DFT results

SrTiF6, (110) film, about 9 Å thick (on the ordered crystal's own axes) | HISS | computed smallest direct gap 6.259 eV
Ta2RuNiSi2 (R3m), (11-20) surface, 10.2 Å film | HSE06 (remark: doubtful: the gap is so narrow that the bands may be crossed or inverted) | computed smallest direct gap 0.190 eV